First-principles data

With GGA-PBEsol, we obtain for Fe1 Li1 O8 S2 (#12) ((100)-plane biaxial strain: +0.75%) a longest S–neighbour distance in the first coordination sphere of 1.507 Å and a (100) out-of-plane strain of -0.133 %.